W2IrPt (P4/mmm)
functional: RPA@r2SCAN
ΔEf: -0.25 eV per atom

vacancy-ordered double perovskite Rb2HfCl6 (Fm-3m)
functional: PET-MAD-S 1.6 (machine-learned potential)
volume: 29.3 Å³/atom

low-pressure magnesium boron nitride, -0.75% isotropic strain within the (0001) plane
functional: r²SCAN
computed minimum direct energy gap: 1.913 eV

Ti3TaN (Pm-3m)
functional: r²SCAN
VRH Poisson's ratio: 0.280
polycrystalline longitudinal sound velocity: 6.394 km/s
aggregate shear-wave velocity VS: 3.537 km/s
θD from elastic constants: 481.3 K